First-principles data

[r2SCAN+D3(BJ)-ATM] O8PSr3V (R3m): directionally averaged hole effective mass (harmonic mean) = 2.471 m_0
[r2SCAN+rVV10] K2Ag2TiSe4 (C222): directionally averaged hole effective mass (harmonic mean) = 0.695 m_0
[DFT-r2SCAN] CdCsKO2 (C2/m) (remark: doubtful): directionally averaged hole effective mass (harmonic mean) = 2.110 m_0
[r2SCAN+rVV10] AgAuGa2Se4 (I-4) (remark: doubtful: the gap is so narrow that the bands may be inverted): directionally averaged hole effective mass (harmonic mean) = 0.096 m_0
[DFT-PBEsol] Ba2Bi2O2S2Te (C2/m) (remark: doubtful): directionally averaged hole effective mass (harmonic mean) = 0.564 m_0
[DFT-PBEsol] Be3MgN6P2 (P1): directionally averaged hole effective mass (harmonic mean) = 2.530 m_0, G_Hill = 141.5 GPa, modulus of elasticity (Hill average) = 345.1 GPa, maximum zone-centre phonon frequency ω_max of the modelled cell = 1054 cm-1, enthalpy of mixing ΔH_mix from the Cmc21 end members Mg2PN3 and Be2PN3 = 37.53 meV per atom, polycrystalline Poisson's ratio ν (Hill average) = 0.220
[DFT (LDA)] P2Te3 (C2/m) (remark: doubtful: the gap is so narrow that the bands may be inverted): directionally averaged hole effective mass (harmonic mean) = 0.091 m_0
[MS1] MgCdZn2S4 (R3m): directionally averaged hole effective mass (harmonic mean) = 0.586 m_0
[MS1] ordered Na0.25K0.75Br (Cmmm): directionally averaged hole effective mass (harmonic mean) = 1.478 m_0
[DFT-PBEsol] Ba6ZrSe8 (Fm-3m): directionally averaged hole effective mass (harmonic mean) = 0.622 m_0, G_Hill = 21.57 GPa, modulus of elasticity (Hill average) = 54.45 GPa, elastic constant C11 = 83.38 GPa, elastic constant C12 = 15.52 GPa, elastic constant C44 = 15.80 GPa
[DFT-HSE06] NbO5V (Ama2) (remark: doubtful): directionally averaged hole effective mass (harmonic mean) = 3.007 m_0
[rVV10] BiCl6Ga (P312): directionally averaged hole effective mass (harmonic mean) = 3.045 m_0, G_Hill = 5.04 GPa, modulus of elasticity (Hill average) = 13.51 GPa, elastic constant C11 = 32.17 GPa, elastic constant C12 = 16.72 GPa